Calculated properties

Calculations on Sn₂Pb₃GeP₆ in P31m with LDA yield a V/N of 28.0 Å³/atom.

Calculations on Al₃Ga₂As₂P₃ in Cm with PBE yield a V/N of 21.9 Å³/atom.